Simulation summary

formula  space group  case  theory  remark  result
amorphous Ga-Zn oxide (Ga:Zn = 1:5)  -  O atom (neighbours Zn at 1.92 Å (which has 3 O), Zn at 1.99 Å (4 O), Zn at 2.00 Å (4 O), Zn at 2.06 Å (3 O); 2.91 Å from the defect) at an O vacancy holding two H (charge 0; as two H on metals; the missing O was bonded to 2 Ga and 1 Zn; nearest metals Ga at 1.8 Å, Zn at 2.0 Å, Ga at 2.8 Å, Zn at 3.2 Å and Zn at 3.3 Å)  HSE06 on r2SCAN geometries  such values missed their lab check; a learned potential made the glass; includes a lasting rearrangement of the glass; the sign means little, as η is near 1  quadrupole coupling C_Q of ¹⁷O -2.26 MHz; field-gradient asymmetry η 0.98
InGaZnO4 (amorphous)  -  reaction Zn-O + H2 → Zn-H + H-O of one molecule with one Zn-O bond, at one typical 2.05 Å bond of the attacked ZnO5 unit, leaving-group O attached to 2 In and 2 Zn, its other bonds at 94°, 101° and 118° to this one  r2SCAN on r2SCAN+rVV10 geometries  not checked against measurements; a learned potential made the glass; the search is unsure in glasses with a metal  energy of the molecule beside the bond before it reacts (relative to the free gas and the empty glass) 1.34 eV
gallium zinc oxide (amorphous, 1 Ga per 1 Zn)  -  O atom (bonded to 2 Ga and 1 Zn; 2.55 Å from the defect) at interstitial H (charge +1; as a hydroxyl; nearest metals Zn at 2.3 Å, Zn at 2.4 Å, Zn at 2.4 Å, Zn at 2.6 Å and Ga at 3.6 Å)  LAK on r2SCAN geometries  such values missed their lab check; a learned potential made the glass  quadrupole coupling C_Q of ¹⁷O 4.89 MHz
gallium zinc oxide (amorphous, 2 Ga per 1 Zn)  -  Zn atom (with a share of the trapped electrons; neighbours O at 1.99, 2.02 and 2.26 Å; nearest metal Ga at 2.41 Å; 2.09 Å from the defect) at an O vacancy (charge 0; the missing O was bonded to 2 Ga and 2 Zn; nearest metals Zn at 2.1 Å, Ga at 2.2 Å, Ga at 2.2 Å, Zn at 2.3 Å and Ga at 3.5 Å)  r2SCAN  such values missed their lab check; a learned potential made the glass  quadrupole coupling C_Q of ⁶⁷Zn 22.5 MHz; field-gradient asymmetry η 0.30
vacuum-separated HfO2 (211) slab containing 5 cation planes and constructed from the antipolar orthorhombic structure (space group Pbca)  -  each surface loses 4 O per 89 Å² cell and gains 2 F per O lost, hkl referred to a 10.0 × 5.2 × 5.0 Å cell  r2SCAN+rVV10  not checked against measurements  mean bond length of F bound to 1 cation (at the surface) 1.91 Å; mean Bader charge of F bound to 1 cation (at the surface) -0.69 e; mean bond length of F bound to 2 cations (at the surface) 2.14 Å; mean Bader charge of F bound to 2 cations (at the surface) -0.75 e; mean bond length of F bound to 3 cations (at the surface) 2.29 Å; mean Bader charge of F bound to 3 cations (at the surface) -0.79 e
reaction Hf(HN(CH3)2)(N(CH3)2)Cp(NH)* → Hf(N(CH3)2)Cp(NH)* + HN(CH3)2* on Hf/N-terminated HfN(100)  -  -  RPBE//rev-vdW-DF2  the top lies below the separated reactants or products  activation barrier from the adsorbed reactant -0.09 eV
ordered Hf0.5Zr0.5O2  Pc  complex formed by the hydrogen interstitial and zirconium-site aluminum, polar orthorhombic phase, Hf and Zr in alternate (001) planes, charge -1, spin 1/2, about C1 symmetry, nucleus: Hf with 7 O at 2.05 to 2.27 Å, 3.28 Å from the atom with the most spin  PBEsol on HSE06 geometries  hardly checked against measurements for such a metal; this charge is never the stable one; the isotropic part lacks core polarization  isotropic ¹⁷⁷Hf hyperfine coupling a -4.85 MHz; axial ¹⁷⁷Hf hyperfine coupling b (A∥ = a + 2b) 4.29 MHz
β-Si3N4(0001) with surface densities of 6.0 nm⁻² for NH2 and 6.0 nm⁻² for NH  -  band of the symmetric N-H stretch of NH2 bonded to Si (one mode per cell) at the reacting site after the step Ru(chd)(CO)3 → Ru(chd)(CO)2* + CO (chd = 1,3-cyclohexadiene), 1.5 nm² surface cell  r2SCAN+rVV10  the product may have lower forms  mean length of the stretching bonds 1.014 Å; Cartesian force constant between the bond's two atoms (along the bond) 41.2 eV/Å²
theta-Al2O3  -  complex formed by the hydrogen interstitial and aluminum-site hafnium, charge -1, spin 1/2, on the Al site with 6 O at a mean 1.93 Å, about Cs symmetry, nucleus: O with 3 Al at 1.77 to 1.82 Å, 3.48 Å from the atom with the most spin  r2SCAN on HSE06 geometries  in a test radical the isotropic part was over 25% off the all-electron value  isotropic ¹⁷O hyperfine coupling a -71.9 MHz; axial ¹⁷O hyperfine coupling b (A∥ = a + 2b) -8.42 MHz
TiRu  Pm-3m  tantalum diffusion by exchange with a vacancy, begun from Ta on an Ru site and an Ru vacancy, lowest pair configuration with Ta relocated to an Ti site  r2SCAN  not checked against measurements; the host rearranges differently round the pair and the lone vacancy  solute-vacancy binding energy (positive if they attract) -0.08 eV
Zr/Ta(110), single adatom at a close-packed step  -  -  transition-state theory on r2SCAN+rVV10 with PBEsol's prefactor  this method missed its lab check on barriers; the slab's magnetism may be an artefact  rate per path of hopping on the terrace (25 °C) 1.3e+09 s⁻¹; rate per path of hopping on the terrace (100 °C) 5.6e+09 s⁻¹; rate per path of hopping on the terrace (250 °C) 2.9e+10 s⁻¹; rate per path of hopping on the terrace (400 °C) 7.1e+10 s⁻¹
step Si2H6* + F* → SiH3SiH2* + HF* on Ru(0001) with a preadsorbed F coverage of 11.8 nm⁻²  -  supercell area of 1.02 nm²  r2SCAN+rVV10//rev-vdW-DF2  the same calculation in rev-vdW-DF2 missed its lab check on clean surfaces' barriers; an adsorbed state may be short-lived; only an estimate, as no saddle converged  reverse activation barrier from the separately adsorbed products 1.87 eV
indium zinc oxide (amorphous, 1 In per 1 Zn)  -  O atom (bonded to 2 In and 2 Zn; 2.69 Å from the defect) at an O vacancy (charge 0; the missing O was bonded to 2 In and 2 Zn; nearest metals In at 1.4 Å, Zn at 1.7 Å, In at 2.6 Å, Zn at 2.7 Å and Zn at 3.0 Å)  LAK on r2SCAN geometries  such values missed their lab check; a learned potential made the glass; it may ionize in a larger cell; the sign means little, as η is near 1  quadrupole coupling C_Q of ¹⁷O 2.77 MHz
bare wurtzite ZnO(10-10)  -  ordered monolayer of the phosphonic acid C12H24F3O3P (R-PO(OH)2 → RPO3H* + H*, R = 12,12,12-trifluorododecyl, H* on a surface anion), 2.98 molecules per nm², 1 per cell  r2SCAN+rVV10 on rev-vdW-DF2 geometries  this kind of calculation missed its lab check; such changes were mostly too negative  change in work function on coating (the step in the vacuum level, with no band bending) 0.18 eV
cyclo[CH2CH2CHCHCH] adsorbed on Al/Cu-terminated η2-CuAl(001) (axes b < c < a)  -  -  RPBE//rev-vdW-DF2  the same calculation in rev-vdW-DF2 missed its lab check  formation energy (against CH4(g) and H2(g)) 5.54 eV
tetragonal perovskite TiBaO3  -  barium-site rhodium  HSE06  the perfect host is probably unstable at 0 K  distance from the Rh atom to its nearest neighbour, O (charge 0) 1.98 Å; displacement of the Rh atom from the lattice site (charge 0) 1.43 Å; distance from the Rh atom to its nearest neighbour, O (charge -1) 2.06 Å; displacement of the Rh atom from the lattice site (charge -1) 1.68 Å